First-principles data

A Pt_Zr center in m-zirconia (charge -1, spin 1/2, about C1 symmetry, nucleus: Zr with 7 O at 1.99 to 2.32 Å, 3.97 Å from the atom with the most spin) was studied in r²SCAN on HSE06 geometries (remark: hardly checked against measurements for such a metal; this charge is never the stable one; the isotropic part lacks core polarization; in a test radical the isotropic part was over 25% off the all-electron value), where its ⁹¹Zr anisotropic hyperfine coupling constant b (A∥ = a + 2b) equals -1.31 MHz. Within DD-PBE0 on HSE06 geometries, a Mn_Hf center in HZO (HfZrO4) (space group No. 7) (polar orthorhombic phase, Hf and Zr in alternate (001) planes, charge 0, spin 3/2, about C1 symmetry, nucleus: Zr with 7 O at 2.03 to 2.31 Å, 3.38 Å from the atom with the most spin) (remark: hardly checked against measurements for such a metal; the isotropic part lacks core polarization) is found to have a ⁹¹Zr anisotropic hyperfine coupling constant b (A∥ = a + 2b) of -0.39 MHz. Within HSE06 hybrid DFT, an Y_Zr-H_i pair in zirconium silicate (ZrSiO4) (space group No. 141) (charge -1, spin 1/2, about C1 symmetry, nucleus: Zr with 8 O at 2.16 to 2.35 Å and 1 H at 2.55 Å, with the most spin) (remark: hardly checked against measurements for such a metal; this charge is never the stable one; the orbital term is left out, and may be large; the isotropic part lacks core polarization) is found to have a ⁹¹Zr anisotropic hyperfine coupling constant b (A∥ = a + 2b) of 26.8 MHz.